Within WC, Ge substituting for N (5-fold site) in Rb2N3I (space group P4/mbm) (1 in 12) is found to have a net μ_spin per cell of 1 μ_B and a max. atomic spin moment ms of 0.489 μ_B.
A two-dimensional structure of orthorhombic ScOCl (space group Pmmn, #59) (3-layer-thick film) was studied in r2SCAN+D3(BJ) (remark: doubtful: two programs disagree under rVV10), where its hole effective mass (harmonic mean over directions) equals 0.782 mₑ.